Computed values

Crystal  Space group  System  Functional  Remark  EA [eV]  measured
dicopper tin trisulfide  Cc, No. 9  (010) surface plane, 11.6 Å film  DFT (PBE)  -  4.8  -
AlGaO₃  R3̄, No. 148  (0001) surface plane, 4.5 Å film  DFT (PBEsol)  -  3.2  -
4H-tin disulfide  -  freestanding sheet, 2 layers  HSE06@PBE  -  5.1  SnS2 (P-3m1): electron affinity = 4.16 eV (single crystal, 300 K, slight surface contamination, possible band bending, XPS and IPES)
ordered Mg₀.₅Zn₀.₅O  -  thin film exposing the (112̄0) face, about 8 Å thick ({110} on the underlying cubic axes), with Sn for the outermost Mg  DFT (PBE)  -  3.4  -
AsGeSe  Pnna, No. 52  freestanding sheet, 2 layers  r2SCAN+rVV10  -  3.9  -
Ga₂InN₃  Imm2, No. 44  (010) surface plane, 5.0 Å film  HSE06@PBE  -  4.8  -
ordered GaP₀.₈As₀.₂  Imm2, No. 44  (100) surface plane, 3.9 Å film  HSE06@PBE  -  3.4  -
CuTlSe2  I-42d  (110) surface, 6.2 Å film  DFT (LDA)  -  4.9  -
ordered GaTe₀.₅Se₀.₅  R3m, No. 160  freestanding sheet, 2 layers  hybrid DFT (HSE06)  doubtful  3.5  -
low quartz (silica)  -  (0001) surface plane, 9.1 Å film  DFT (PBEsol)  -  4.7  SiO2 (amorphous): electron affinity = 0.9 eV (298 K)
AlAsGaN  P3m1, No. 156  (112̄0) surface plane, 5.3 Å film  DFT (r2SCAN)  -  4.0  -
IrSSb  Pmn2₁, No. 31  (100) surface plane, 7.7 Å film  hybrid DFT (HSE06)  doubtful: the step to a band edge, which was taken from another method's bands, may not hold here  4.9  -
Hf₂S₆Zr  -  freestanding sheet  DFT (PBE)  -  5.2  -
scheelite-type lead tungstate  I4₁/a, No. 88  (001) surface plane, 6.1 Å film  DFT (PBE)  -  3.7  -
CsNC  Amm2  (010) surface, 14.4 Å film  DFT (LDA)  -  1.8  -
diamond (carbon)  -  (110) surface plane, 6.3 Å film, hydrogen-capped  HSE06@PBE  -  0.9  -